At the DFT-HSE06 level, the (1 0 0) surface plane of Co2 Fe3 Mn1 (Cmmm) (7.9 Å thick layer) (remark: doubtful: it includes the strain energy of another functional's geometry) shows a surface energy per unit area of 1.94 J/m².
At the HISS level, the (1 0 1) surface plane of Hg2 Si1 Te4 (I-42m) (16.7 Å thick layer) (remark: doubtful: it includes the strain energy of another functional's geometry) shows a surface energy per unit area of 0.14 J/m².
At the DFT-PBEsol level, the (10-10) surface plane of In1 Sc1 Zr1 (P63/mmc) (13.0 Å thick layer) shows a surface energy per unit area of 1.52 J/m².
According to DFT-HSE06, the (11-20) surface plane of As1 I1 Sr2 (R-3m) (13.7 Å thick layer) has a surface energy per unit area of 0.63 J/m².
At the DFT-PBEsol level, the (0 1 0) surface plane of Ag5 Ba6 Pd1 (Cmmm) (16.7 Å thick layer) shows a surface energy per unit area of 0.46 J/m².
At the PET-OMat-S (machine-learned potential) level, the (1 0 0) surface plane of Ba1 Cu1 Ir1 (C2/m) (5.3 Å thick layer) shows a surface energy per unit area of 0.51 J/m².
According to DFT-PBEsol, the (1 0 0) surface plane of Al2 As1 In1 P2 (I-4m2) (6.0 Å thick layer) has a surface energy per unit area of 0.88 J/m².
According to DFT-HSE06, the (11-20) surface of Mo2GaC (R3m) (4.5 Å film) (remark: doubtful: it includes the strain energy of another functional's geometry) has a surface energy per unit area of 2.44 J/m².